## Cd3ZnO4 [Pmn21]
r2SCAN results
electron mass (along a): 0.087 m_e
electron mass (along b): 0.088 m_e
electron mass (along c): 0.11 m_e

## LiPdPaTe3 [No. 11]
r2SCAN+rVV10 results
electron mass (at 4° from [101]): 5.1 m_e
electron mass (along b): 15 m_e
electron mass (at 7° from [10−1]): 31 m_e

## La3CuO6 [No. 36]
r2SCAN results
electron mass (along a): 6.6 m_e
electron mass (along c): 8.6 m_e

## Na6Hf2O7 [P-1]
r2SCAN results
electron mass (at 13° from c): 0.51 m_e
electron mass (at 12° from b): 0.66 m_e
electron mass (at 7° from the normal to the bc plane): 0.75 m_e

## KPaGeO5 [C2/c]
r2SCAN results
electron mass (along c): 40 m_e

## Rb2MnZr2Se6 [No. 12]
r2SCAN+rVV10 results
electron mass (along a): 0.66 m_e
electron mass (along b): 0.99 m_e
electron mass (normal to the ab plane): 3.1 m_e

## ScCmSe3 [No. 63]
r2SCAN results
electron mass (along a): 0.41 m_e
electron mass (along c): 0.84 m_e
electron mass (along b): 0.85 m_e

## C16H15ClN2O [No. 2]
r2SCAN+rVV10 results
electron mass (along [111]): 1.2 m_e
electron mass (at 10° from [1−11]): 21 m_e

## Li2SrNpSe4 [No. 10]
r2SCAN results
electron mass (along b): 3.8 m_e
electron mass (at 2° from [10−1]): 12 m_e
electron mass (at 6° from [101]): 50 m_e

## KBaUO4 [I4mm]
r2SCAN+U results
electron mass (in the ab plane): 2.0 m_e
electron mass (along c): 41 m_e

## Na4CrO5 [No. 79]
r2SCAN results
electron mass (in the ab plane): 18 m_e

## Li2CdGeF8 [No. 65]
r2SCAN results
electron mass (along b): 0.59 m_e
electron mass (along c): 0.60 m_e
electron mass (along a): 0.76 m_e

## PuI4 (plutonium tetraiodide) [No. 2]
r2SCAN+rVV10 results
electron mass (at 19° from c): 13 m_e
electron mass (at 17° from [110]): 33 m_e
electron mass (at 25° from the normal to the bc plane): 37 m_e

## AuRhF5 [No. 15]
r2SCAN results
electron mass (at 7° from the normal to the ab plane): 5.2 m_e
electron mass (along b): 6.0 m_e
electron mass (at 7° from a): 19 m_e

## SrCaBr4 [No. 10]
r2SCAN+rVV10 results
electron mass (along b): 0.56 m_e
electron mass (at 11° from c): 0.67 m_e
electron mass (at 11° from the normal to the bc plane): 0.85 m_e

## AgAlSe2 (silver aluminum selenide) [No. 115]
r2SCAN+rVV10 results
electron mass (in the ab plane): 0.15 m_e
electron mass (along c): 0.21 m_e